Compound	Space group	System	Functional	Remark	Result
elemental ruthenium (Ru)	P6₃/mmc	[-12-10]-oriented step edge on the (10-10) face, unreconstructed, one layer high	PBEsol	the same calculation in r2SCAN+rVV10 missed its lab check	isolated-ledge energy per unit length extrapolated from vicinal surfaces with 8.5–16.9 Å wide terraces 96.7 meV/Å
isolated neutral Ga–Ba diatomic system	-	lowest electronic state found	scalar-relativistic r2SCAN	-	E_HOMO at R = 1.3 Å -3.12 eV; E_HOMO at R = 1.4 Å -3.08 eV; E_HOMO at R = 1.5 Å -3.01 eV; E_HOMO at R = 1.6 Å -2.92 eV; E_HOMO at R = 1.8 Å -2.69 eV; E_HOMO at R = 2 Å -2.46 eV
Al₃Ni intermetallic	Pnma	aluminum vacancy (V(Al)), site of multiplicity 4 and symmetry .m.	RPBE + dilute-defect thermodynamics with r2SCAN vibrations	the same calculation in r2SCAN missed its lab check on diffusion in compounds	log10 ceq (per lattice site) at 400 °C, stoichiometric composition -9.6; log10 of the equilibrium defect concentration per lattice site at 400 °C with 0.2 at.% excess Al -11.0; log10 of the equilibrium defect concentration per lattice site at 400 °C with 0.2 at.% excess Ni -8.6
gas-phase reaction [LuF3]2 → 2 LuF3	-	-	a collision-limit estimate on ωB97M(2)//PBE0-D3(BJ)	not checked against measurements	log10(k∞,max/s⁻¹) at 200 °C -11.3; log10(k∞,max/s⁻¹) at 300 °C -6.1; log10(k∞,max/s⁻¹) at 400 °C -2.4
monoclinic HfO2	P21/c	C on O's site, in its lowest form at each charge	DD-r2SCAN	the supercell may bias an open shell's anisotropy; not checked against measurements	biaxial strain coefficient of the formation energy ((001) plane, tensile strain positive) in charge state +3, Fermi energy at the valence-band maximum -50 meV/%; dE^f/dε under [100] uniaxial tension, charge state +3, EF = EV 72 meV/%
amorphous Si2N2O	-	reaction Si-O + HCl → Si-Cl + H-O of one molecule with one Si-O bond, at one 1.63 Å bond picked for a low transition state, with the attacked Si bonded to 3 O and 1 N, and the leaving O to 2 Si at an angle of 122° to the bond, before the molecule comes	r2SCAN+rVV10	a learned potential made the glass	QTAIM charge of the attacked Si center 3.19 e; AIM charge on the departing oxygen atom -1.63 e
near-interface Si dangling bond with three C neighbours in SiO₂ on the polar 4H-SiC surfaces	-	0.8 Å into the 4H-SiC from interface 1, the Si face, (0001), of 4H-SiC against SiO2, total charge 0, reaction: Si• + NH3 → Si-NH2 + H	HISS + transition-state theory with a kT/h prefactor	one path at one site in one model; an end point may not be fully relaxed; more than one step, with one saddle converged; not checked against measurements	base-10 logarithm of the reverse rate constant (s⁻¹) including zero-point energy at 125 °C 6.9; base-10 logarithm of the reverse rate constant (s⁻¹) including zero-point energy at 400 °C 9.6
polar orthorhombic (Pca21) Hf₀.₅Zr₀.₅O₂ with La on 6.25% of the cation sites and compensating vacancies on 1.56% of the O sites	-	clamped to the polar phase's (111) plane at -3% biaxial strain, in its own lowest orientation, one quasi-random Hf15Zr15La2O63 cell	r2SCAN+rVV10	-	Q_Bader(La), mean 2.14 e; Q_Bader(Hf), mean 2.72 e; Q_Bader(Zr), mean 2.67 e; Q_Bader(O), mean -1.35 e
F on O's site in amorphous In-Ga-Zn oxide (In:Ga:Zn = 1:1:2)	-	at an O site originally bonded to Zn at 1.97 Å, Zn at 2.07 Å, In at 2.13 Å, In at 2.29 Å	HISS	a learned potential made the glass; not checked against measurements; one site in one model; the ion has left its site, so it's more like an interstitial near a neutral vacancy; includes a lasting rearrangement of the glass	(+/-) charge transition level below the CBM -0.40 eV
Li₂Pt intermetallic	P6/mmm	r2SCAN structure	HSE06 + Boltzmann transport with a constant mean free path	the same calculation in r2SCAN missed its lab check; the lattice has imaginary phonons at 295 K in one or more functionals; so anisotropic that a polycrystal's value can lie far from the mean	apparent carrier concentration from the magnitude of the mean Hall coefficient at 295 K 2.44 ×10²² cm⁻³; μ_Hall/ℓ (T = 295 K, MFP ℓ in nm) 1.92 cm²/(V s)
hafnium zirconate (HfZrO₄)	Pc	zirconium vacancy neighboring a substitutional tungsten impurity at the hafnium site (V(Zr)–W(Hf)), an ordered alloy, in its lowest form at each charge	HSE06	its two charges lie on unlike sites or axes; not checked against measurements	(3-/4-) charge transition level above the VBM 4.48 eV
gas-phase dissociative electron attachment e⁻ + GeEtCl2 → GeEtCl⁻ + Cl	-	-	r2SCAN-D4//ωB97X-D3(BJ)	not checked against measurements	0 K thermochemical limit for the reaction 1.72 eV
β-gallium sesquioxide	-	substitutional indium impurity at the gallium site (In(Ga)), octahedral Ga site, neutral, 1e20 defects/cm³, averaged over directions	HSE06 (partly with r2SCAN force constants) + T-matrix and Boltzmann transport	the same calculation in r2SCAN missed its lab check	lattice thermal conductivity κL at 200 K 24.1 W m⁻¹ K⁻¹; lattice thermal conductivity κL at 400 K 11.0 W m⁻¹ K⁻¹; lattice thermal conductivity κL at 600 K 7.27 W m⁻¹ K⁻¹
monoclinic P21/c ZrO₂ with 3.12% cation-site Mn doping and 1.56% of O sites vacant for charge compensation	-	stress-free, one quasi-random Zr31MnO63 cell	HSE06 on r2SCAN+rVV10 geometries	not checked against measurements	calculated energy gap (counting any defect levels) 3.3 eV
interstitial H near the interface of Si₀.₇₅Ge₀.₂₅ on Si(001) with the Si₀.₇₅Ge₀.₂₅ coherently strained	-	1.3 Å into the Si from interface 1, bonded to 2 Si at charge +1, bonded to 1 Si at charge -1	HSE06	one site in one model; a metastable level; this method missed its lab check	trap energy ET − EV for the 0/-1 transition, referenced to the Si valence band 0.64 eV; depth of the (0/-1) transition level below the Si conduction band edge 0.49 eV
a-In–Ga–Zn–O with cation ratio In:Ga:Zn = 1:2:1	-	In atom (neighbours O at 2.15, 2.15, 2.17, 2.18 and 2.18 Å; nearest metal Zn at 2.90 Å), defect-free, quenched sample 4	HSE06 ΔSCF on r2SCAN geometries	not checked against measurements; a learned potential made the glass	In 3d core-level binding energy shift relative to the In average in the defect-free film 0.62 eV
D022 Al3Hf(112) under a thin melt-quenched TiN layer	-	layer of 45 atoms per nm², mean of 2 samples, 116 Å² surface cell	r2SCAN + Boltzmann transport	this method missed its lab check on pure metals; a learned potential made the layer; so thin a layer can crystallize, which makes the result depend on the cell	fraction of drift momentum lost in surface scattering, 1 - p (0 if specular) 0.893; current-direction-averaged slope of film resistivity versus inverse thickness per surface, thick-film limit 23.68 μΩ cm nm; resistivity increase due to surface scattering times film thickness, per surface, for thick films carrying current along [11-1] 28.58 μΩ cm nm; resistivity increase due to surface scattering times film thickness, per surface, for thick films carrying current along [1-10] 18.78 μΩ cm nm
stepped 4H-SiC(0001) surface with bilayer steps, H-terminated except at the reaction site	-	reaction H2O(g) → OH* + H* (dissociative adsorption; OH goes to the Si atom and H to the C atom) at an atom of a step's edge and a top atom bonded to it (bare C and bare Si), 2.62 nm² cell	RPBE//r2SCAN+rVV10	not checked against measurements	binding energy before reaction (negative if bound) -0.68 eV; energy of reaction, from isolated reactants to product -3.31 eV
m-zirconium(IV) oxide	-	ruthenium at an interstitial site (Ruᵢ)	r2SCAN with HSE06 band edges	a lower state may be missing; less sure for a partly filled d or f shell; the host's gap may be too narrow	(2+/+) charge transition level above the VBM 2.72 eV; (2+/+) charge transition level below the CBM 2.49 eV; (+/0) charge transition level above the VBM 3.61 eV; (+/0) charge transition level below the CBM 1.60 eV; (0/2-) charge transition level above the VBM 4.46 eV; (0/2-) charge transition level below the CBM 0.74 eV
dissociation of adsorbed RuH₂(PF₃)₃ into adsorbed RuH₂(PF₃)₂ and PF₃ on the Al-terminated RuAl(100) surface	-	-	RPBE//rev-vdW-DF2	this method puts whole depositions too far uphill; an adsorbate has partly split	reaction energy E_rxn, non-interacting separate adsorbates -2.44 eV
O on N's site in a stack of monoclinic HfO2(010) between TiN(001) electrodes with 3.7 more O per nm²	-	in the electrode's outer plane at interface 1, at a site bonded to 5 Ti, 9.4×10¹³ per cm²	LAK	one site in one model	atoms-in-molecules (AIM) net charge on the oxygen atom -1.40 e
an interstitial O2 molecule in amorphous InGaZnO4 (cooled at 3 K/ps)	-	at a site beside a void where it rests at charge 0 as a triplet O2 molecule, with O bonded to Zn at 2.43 Å, and O bonded to no metal, Fermi level at the conduction band minimum, against O2 gas	r2SCAN	a learned potential made the glass; not checked against measurements, and a related check on crystals missed; without dispersion; one site in one model	formation energy in charge state -1 0.18 eV; formation energy in charge state -2 -0.24 eV
substitutional Ti on the S site in freestanding 1T-SnS₂ monolayer	-	-	rev-vdW-DF2	the same atoms are lower as another defect; such values missed their lab check	(0/-) charge transition level above the VBM 1.59 eV; (0/-) charge transition level below the CBM -0.11 eV; (0/-1) transition level referenced to vacuum -5.35 eV
CHNC + O → CNC + OH reaction with all species adsorbed on Co(0001)	-	-	RPBE//rev-vdW-DF2	-	barrier height from the separately adsorbed reactants 1.31 eV